| crystal | case | theory | remark | ε(0/-1) − E_VBM, 4H-SiC [eV] | ε(-1/-2) − E_VBM, 4H-SiC [eV] |
|---|---|---|---|---|---|
| interstitial O near the interface of SiO2 on the polar faces of 4H-SiC | 0.6 Å into the amorphous SiO2 from interface 2, the C face, (000-1), of 4H-SiC against SiO2, bonded to 1 C + 2 Si at charge +2, bonded to 2 Si at charge -2 | TASK | one site in one model; a metastable level in HSE06; the same calculation in HSE06 missed its lab check | 2.50 | 2.38 |
| interstitially incorporated C close to where the Al2O3 film meets the 4H-SiC(0001) substrate | 0.5 Å into the amorphous Al2O3 from interface 2, the C face, (000-1), of 4H-SiC against Al2O3, bonded to 1 C + 3 Si at charge +2, bonded to 2 Al + 1 C + 1 Si at charge -4 | r2SCAN meta-GGA | one site in one model; a metastable level in HSE06; includes a wider rearrangement of the stack; involves a charge that breaks a bond of the interface's own; not converged with the cell's size; the same calculation in HSE06 missed its lab check | 1.48 | 0.54 |